DFT results

VMo in Fd-3m, no. 227, (111) surface, 10.5 Å film / HSE06 (remark: doubtful: it includes the strain energy of another functional's geometry) / γ_surf: 3.40 J/m2
Hf2Ni2GaBi in I-42d / PET-OMat-S (machine-learned potential) / elastic modulus C44: 64.93 GPa / ν_H: 0.258 / longitudinal wave speed c_L in a polycrystal: 4.415 km s⁻¹ / polycrystalline transverse sound velocity: 2.522 km s⁻¹ / Debye temperature (elastic): 314.8 K